First-principles data

compound & space group & functional & result \\
\hline
orthorhombic PdPt$_2$Cu$_2$ & Cmmm, No. 65 & DFT (r2SCAN) & bare conduction-electron plasma energy E$_p$ 6.46 eV; minimum principal-axis bare plasma energy ħω_p,min 4.86 eV; −ε$_1$/ε$_2$ at 633 nm 0.81; solar energy absorption of an opaque layer 27 %; T$_{vis}$ of a 10 nm film 24 %; bandwidth of hyperbolic dispersion 0.00 eV \\
monoclinic Mg$_8$Ag$_2$Sn & C2/m, No. 12 & DFT (r2SCAN) & bare conduction-electron plasma energy E$_p$ 5.32 eV; minimum principal-axis bare plasma energy ħω_p,min 4.88 eV; energy of the lowest-lying plasmon 10.79 eV; −ε$_1$/ε$_2$ at 633 nm 1.3; solar energy absorption of an opaque layer 20 %; T$_{vis}$ of a 10 nm film 20 % \\
orthorhombic La$_2$ZnAl$_3$ & Fmmm, No. 69 & DFT (r2SCAN) & bare conduction-electron plasma energy E$_p$ 3.12 eV; minimum principal-axis bare plasma energy ħω_p,min 3.03 eV; energy of the lowest-lying plasmon 12.68 eV; solar energy absorption of an opaque layer 46 %; T$_{vis}$ of a 10 nm film 26 %; bandwidth of hyperbolic dispersion 0.00 eV \\
Pd6CuSe2 & Fmmm & DFT (r2SCAN) & bare conduction-electron plasma energy E$_p$ 3.63 eV; minimum principal-axis bare plasma energy ħω_p,min 2.49 eV; energy of the lowest-lying plasmon 16.69 eV; −ε$_1$/ε$_2$ at 633 nm 0.28; solar energy absorption of an opaque layer 38 %; T$_{vis}$ of a 10 nm film 24 % \\
hexagonal NdPtSb & P6$_3$mc, No. 186 & DFT (r2SCAN) & bare conduction-electron plasma energy E$_p$ 2.18 eV; minimum principal-axis bare plasma energy ħω_p,min 1.58 eV; energy of the lowest-lying plasmon 13.77 eV; solar energy absorption of an opaque layer 50 %; T$_{vis}$ of a 10 nm film 28 %; bandwidth of hyperbolic dispersion 0.00 eV \\
tetragonal Pd$_7$ZnP$_2$Te$_2$ & I4/mmm, No. 139 & DFT (r2SCAN) & bare conduction-electron plasma energy E$_p$ 4.56 eV; minimum principal-axis bare plasma energy ħω_p,min 2.75 eV; energy of the lowest-lying plasmon 16.25 eV; −ε$_1$/ε$_2$ at 633 nm 0.54; solar energy absorption of an opaque layer 32 %; T$_{vis}$ of a 10 nm film 22 % \\
BaCeCuS4 & P21/m & DFT (r2SCAN) & bare conduction-electron plasma energy E$_p$ 2.07 eV; minimum principal-axis bare plasma energy ħω_p,min 0.07 eV; energy of the lowest-lying plasmon 13.83 eV; solar energy absorption of an opaque layer 65 %; T$_{vis}$ of a 10 nm film 69 %; bandwidth of hyperbolic dispersion 0.12 eV \\
orthorhombic Ta$_4$W$_3$Pt & Pmmm, No. 47 & DFT (r2SCAN) & bare conduction-electron plasma energy E$_p$ 4.56 eV; minimum principal-axis bare plasma energy ħω_p,min 4.33 eV; energy of the lowest-lying plasmon 23.63 eV; −ε$_1$/ε$_2$ at 633 nm 0.23; solar energy absorption of an opaque layer 36 %; T$_{vis}$ of a 10 nm film 16 % \\